Crystal & Symmetry & Functional & Magnetization M [Bohr magnetons per atom] \\
\hline
FeN & I4/mmm & revPBE & 0.00 \\
HfTi2VS8 & P2/m & DFT (PBEsol) & 0.07 \\